When aniline adsorbed on GaN(10-10), with one NH2 on each top Ga and one H on each top N (coverage 1.01 per nm², intact) is calculated with ωB97M-V//r2SCAN+rVV10 (remark: not checked against measurements), the electronic adsorption energy ΔE_ads, exothermic negative is -0.72 eV.
We ran r2SCAN ΔSCF on r2SCAN+rVV10 geometries on a surface O atom (bonded to Si, and to B of the adsorbate; 0.1 Å below the adsorbate-free surface's top heavy atom; one of 2 alike) beside the adsorbed product of the step O-H* + O-BCl2* → (O)2BCl* + HCl (earlier: BCl3 binds at O-H and loses Cl as HCl) on α-cristobalite SiO2(101) with 4.9 single silanols per nm² (coverage 0.61 per nm²) (remark: its lab check passed, but had no case like this; the product may have lower forms) and found that its binding energy E_b of the oxygen 1s level with respect to the vacuum level of the surface without adsorbates (calibrated to one measured line) is 538.41 eV, its ΔBE(O 1s) vs. the substrate peak is 0.44 eV, its initial-state contribution to the O 1s core-level shift relative to the substrate peak is 0.31 eV and its final-state contribution to the O 1s core-level shift relative to the substrate peak is 0.13 eV.
When an O vacancy near the interface of amorphous La2O3 on amorphous SiO2 (0.5 Å into the amorphous La2O3 from interface 1, at a site bonded to 2 La + 1 Si) is calculated with HSE06 hybrid DFT (remark: one site in one model; a nearby site is lower; a lower state of another sort isn't counted; not converged with the cell's size; a lower structure may be missing; this method missed its lab check; includes rebonding), the optical (vertical) transition level ε_opt(+2→+1) with respect to the valence band maximum of amorphous La2O3 is 3.91 eV, the relaxation energy after the vertical transition from charge +2 to +1 is 2.72 eV, the optical (vertical) transition level ε_opt(+1→+2) with respect to the valence band maximum of amorphous La2O3 is 1.29 eV and the ΔQ (+2/+1) is 16.5 amu^½ Å.
We ran HSE06-D3//r2SCAN+rVV10 on atomic N adsorbed on chlorinated α-Al2O3(0001), with 5.1 terminal Cl and 5.1 bridging OH per nm² (coverage 0.73 per nm²) (remark: not checked against measurements; at best metastable, as a reacted form is lower in r2SCAN+rVV10) and found that its electronic adsorption energy ΔE_ads, exothermic negative is -0.02 eV and its E_ad referenced to 0.5 N2 is 4.89 eV.
When vacancy-mediated osmium diffusion on the titanium sublattice in Ti2CN [I41/amd, No. 141] (an ordered alloy) is calculated with PBEsol on r2SCAN geometries (remark: the same calculation in r2SCAN missed its lab check), the extrinsic diffusion activation energy (fixed vacancy concentration) is 3.94 eV.
We ran PBE0-D3(BJ)/SMD//B3LYP-D4 on the cleavage of the Ti–O bond by HBr in water for the Ti(OH)3-OTi(OH)3 cluster model of TiO2 (3 further explicit waters, etchant at 1 mol/L, its parts already together, a path on which the metal first binds the new group) (remark: this method missed its lab check; includes the metal's uptake of water; the metal may hold too few waters; forms with a further bridge, which can be much lower, were left out) and found that its G(reactant complex) − G(separated reactants) at 25 °C is -24.9 kJ/mol, its Gibbs free energy of the first transition state (Ti-Br bond formation) relative to the separated reactants at 25 °C is 20.7 kJ/mol and its Gibbs energy with respect to the infinitely separated reactants of the intermediate with the bond intact and a new group other than water coordinated to the metal at 25 °C is 17.3 kJ/mol.
We ran RPBE//rev-vdW-DF2 on HCOOH/Ru(0001) precovered with p-cymene at a density of 0.6 nm⁻² (1.59 nm² cell, cymene: p-cymene) (remark: the same calculation in rev-vdW-DF2 missed its lab check on clean surfaces) and found that its adsorbate binding energy (negative = attractive) is -0.07 eV.
When an ordered monolayer of the thiol C11H24OS (R-SH → RS* + ½ H2, R = 11-hydroxyundecyl) on bare Ni(111) (4.81 molecules per nm², 1 per cell) is calculated with BEEF-vdW on rev-vdW-DF2 geometries (remark: not checked against measurements; uncertain by about 0.2 μB), the m_spin(coated FM slab) − m_spin(uncoated FM slab) is -0.5 μB per molecule.
We ran r2SCAN+rVV10 on the band of the bend of OH bonded to Ga and Ti (the lower in wavenumber of 2 such; one mode per cell) at the reacting site after the step O-H* + TiCl4 → O-TiCl3* + HCl on OH-terminated amorphous InGaZnO4 (6.9 OH nm⁻²) (1.2 nm² cell) (remark: not checked against measurements; one small patch, and a learned potential made the glass; the product may have lower forms) and found that its IR band intensity per simulation cell (electric field along the surface normal) is 9.9 km/mol.
We ran HSE06 ΔSCF on an O atom (bonded to 3 Al at 1.80 to 1.89 Å; 4.8 Å into the amorphous Al2O3 from the interface) in a stack of bilayer of a-Al2O3 on top of a-InGa3Zn2O8 (remark: atoms' shifts narrowly missed their lab check; one small model of the interface) and found that its ΔE_B(O 1s) referenced to the average line position inside the a-Al2O3 layer is -0.57 eV.
When a C atom (bonded to 2 H, C and Ga; C-C 1.53 Å, C-Ga 2.00 Å) of intact adsorbed GaEt3 on bare (-111) surface of monoclinic ZrO2 (coverage 0.75 per nm²) is calculated with PBEsol ΔSCF on r2SCAN+rVV10 geometries (remark: its lab check passed, but had no case like this), the binding energy E_b of the carbon 1s level with respect to the vacuum level of the surface without adsorbates (calibrated to one measured line) is 288.66 eV.
When a nearest-neighbor C_N–V_N pair in wurtzite AlN (charge +3, Cs symmetry) is calculated with r2SCAN meta-GGA, the average distance between the defect C atom and 2 neighboring Al atoms is 1.910 Å and the net integrated spin magnetization is 1 μ_B.
When an In atom (neighbours O at 2.02, 2.11, 2.20, 2.26 and 2.28 Å; nearest metal Zn at 2.96 Å; 2.24 Å from the defect) at an O vacancy with one H 2.1 Å away (charge 0; as H on metal; the missing O was bonded to 1 In, 1 Ga and 2 Zn; the metals nearest to the vacant site are Zn at 1.6 Å, Zn at 1.9 Å, In at 2.2 Å, Ga at 3.0 Å and Ga at 3.5 Å) in amorphous oxide with a metal composition of In:Ga:Zn = 1:1:2 is calculated with LAK on r2SCAN geometries (remark: not checked against measurements; a learned potential made the glass; it may ionize in a larger cell; the isotropic part lacks core polarization; this form is never the stable one in HSE06), the A_iso(¹¹⁵In) is 120 MHz, the weakest principal hyperfine coupling to the indium-115 nucleus is 102 MHz, the middle eigenvalue of the In-115 hyperfine matrix (ordered by magnitude) is 106 MHz and the principal ¹¹⁵In hyperfine coupling constant of greatest magnitude is 153 MHz.
When a Ga atom (bonded to 2 C, and to N of the surface) of intact adsorbed GaEt3 on bare (0001) face of beta-Si3N4 (coverage 0.67 per nm²) is calculated with r2SCAN+rVV10 (remark: the surface is metastable, as it has a lower form; partly dissociated, with a bond stretched by over 18%; at best metastable, as a reacted form is lower), the shortest Ga–C bond is 1.95 Å, the distance from Ga to its farthest bonded C neighbor is 2.00 Å, the d(Ga–N_surf) is 1.93 Å and the height z (z = 0 at the top heavy atom of the adsorbate-free surface) is 1.6 Å.
When the aqueous reaction of water with the SiO2 model cluster Si(OH)F2-OSiH3 that breaks the Si–O bond (4 further explicit waters, in pure water, associative path) is calculated with DLPNO-CCSD(T)/CBS//B3LYP-D4 plus ωB97M-V/SMD solvation (remark: this method missed its lab check), the Gibbs free energy of activation ΔG‡ at 25 °C for the greatest climb from the reactants or any previously reached minimum is 57.0 kJ/mol and the log10 k (Eyring, per bond, k in s⁻¹, 25 °C, pure water) is 2.8.
We ran PBEsol on HSE06 geometries on a nearest-neighbor Au_Si–Na_i pair in Si-I (charge +1, spin 1/2, about Cs symmetry, nucleus: Si with 4 Si at 2.33 to 2.36 Å, 2.33 Å from the atom with the most spin, mean of 2 alike) (remark: the ground state is unsure; the isotropic part lacks core polarization) and found that its isotropic hyperfine interaction with the ²⁹Si nucleus is -6.51 MHz and its axial spin-dipolar term b of the ²⁹Si A-tensor (A∥ = a_iso + 2b) is -3.65 MHz.
When an ordered monolayer of the phosphonic acid C6H7O3P (R-PO(OH)2 → RPO3H* + ½ H2, R = phenyl) on adsorbate-free Nb(110) surface (3.72 molecules per nm², 2 per cell) is calculated with optB88-vdW on rev-vdW-DF2 geometries (remark: this kind of calculation missed its lab check; such changes were mostly too negative; noisy by about 0.05 eV; a ring has leant over, and binds through its carbons; a proton has passed between the heads, so the equation gives their average form), the work function difference (coated minus uncoated) is -1.15 eV.
When the aqueous cleavage of the Si-Si bond of SiH(OSiH3)2-SiH3 (a cluster model of silicon's native oxide) by acid hydrolysis with H3O⁺ (3 further explicit waters, etchant at 1 mol/L, an alternative to the lowest path found, direct path with no adduct) is calculated with PBE0-D3(BJ)/SMD//B3LYP-D4 (remark: this method missed its lab check; probably too high, as the hydronium must stay beside the bond), the Gibbs free energy of activation ΔG‡ at 25 °C for the greatest climb from the reactants or any previously reached minimum is 158.3 kJ/mol.
We ran r2SCAN meta-GGA on interstitial argon (Ar_i) diffusion in Ti2N [P42/mnm, No. 136] (at the highest saddle for diffusion along [001], Ar next to 8 Ti and 4 N) (remark: rough, from a coarse k-mesh) and found that its relaxation volume ΔV_rel is 12.9 Å^3.
When gas-phase protolytic ligand exchange between VCl4 and CH3CH(CH3)OH forming V(CH3CH(CH3)O)Cl3 and HCl is calculated with PBE0-D3(BJ)//ωB97X-D3(BJ) (remark: the same calculation in ωB97M-V missed its lab check on transition metals' reaction enthalpies), the heat of reaction ΔH at 298 K is -25.4 kJ/mol.
We ran r2SCAN meta-GGA on W solute atom at the [1-10]-axis Σ3 symmetric tilt CSL boundary on the (111) plane of bcc Mo (substituting for Mo 3.8 Å from the boundary plane, one solute atom per 0.69 nm²) (remark: this method missed its lab check) and found that its E_seg vs. substitutional solute in bulk Mo (E_seg < 0: segregation favored) is 0.03 eV.
We ran PBE0-D3(BJ)/SMD//B3LYP-D4 on Ge–Ge bond rupture on H₂O attack in aqueous medium (germanium represented by the cluster Ge(GeH3)(OH)2–GeH3) (6 further explicit waters, in pure water, direct path with no adduct) (remark: this method missed its lab check; in ωB97M-V/SMD it lies below a neighboring minimum, so is no barrier from that side) and found that its free energy of the hydrogen-transfer transition state TS2 with respect to the isolated reactants at 25 °C is 106.6 kJ/mol.
When CH3C on Al/Cu-terminated η2-CuAl(001) (axis setting b < c < a) is calculated with rev-vdW-DF2, the q_ads (Bader) is -1.60 e, the adsorption-induced work function change at a coverage of one adsorbate per 1.23 nm² is -0.07 eV and the harmonic ν_max of the adsorbate is 2959 cm-1.
We ran LAK on r2SCAN geometries on an H atom (neighbours In at 1.91 Å (which has 3 O), In at 1.93 Å (5 O); nearest O at 2.67 and 2.69 Å) at an O vacancy with one H 2.5 Å away (charge -1; as H on metal; the missing O was bonded to 4 In; the metals nearest to the vacant site are In at 1.6 Å, In at 1.9 Å, In at 2.4 Å, In at 2.6 Å and Zn at 3.6 Å) in amorphous oxide of In and Zn in the atomic ratio 2:1 (remark: such values missed their lab check, which had only other elements; a learned potential made the glass; it may ionize in a larger cell; metals trap two of the electrons, and in HSE06 such forms are almost never as stable as charge +1) and found that its NQCC C_Q for ²H is 0.042 MHz and its asymmetry parameter η of the electric field gradient tensor is 0.43.